## cubic In4GeS4 in Pa-3, substitutional carbon on the germanium site
the study of a defect (r2SCAN, against HSE06's band edges) results
defect's formation energy in mid-gap, under the growth that favours it: 2.76 eV